Task: estimate the transition-state theory on HSE06-D3(BJ)//r²SCAN+rVV10 result for the reaction O-H* + MoOCl4 → O-MoOCl3* + HCl at a full inhibitor layer of (dimethylamino)trimethylsilane (bound by SiMe3(NMe2) + H* → SiC3H9* + C2H7N; 2.8 per nm²) on amorphous SiO2 film surface with an areal OH density of 4.1/nm² (lateral cell area 1.45 nm², under 10 Pa of gas) (remark: not checked against measurements; one patch of a glass that a learned potential made; the slab has a lower form; with estimated vibrations).
Answer: Arrhenius Ea of the reaction from the adsorbed state at 400 °C 2.29 eV, log10 of the first-order rate constant for reaction of the adsorbed species, in s⁻¹, at 400 °C -5.4, log10 kr (reverse reaction, kr in s⁻¹) at 400 °C 2.4 and log10 of the probability of reaction per gas-surface collision at 400 °C -18.3